{"compound": "Cd₃Te₂Se", "space_group": "Cc", "system": "Br atom occupying a Se lattice site", "method": "the study of a defect (r²SCAN+rVV10, against HSE06's band edges)", "defect's formation energy in mid-gap, under the growth that favours it [eV]": 0.08}
{"compound": "SnCu₂CaSe₄", "space_group": "I4̄", "method": "HSE06 hybrid DFT", "calculated least direct gap [eV]": 1.00, "calculated band gap with spin-orbit coupling [eV]": 0.93}
{"compound": "KZnP", "space_group": "P63/mmc", "method": "HSE06 hybrid DFT", "calculated least direct gap [eV]": 1.77}
{"compound": "V₉NiO₁₅", "space_group": "P1̄", "system": "(012̄)-oriented surface", "method": "r²SCAN+rVV10", "surface energy [J/m2]": 1.61}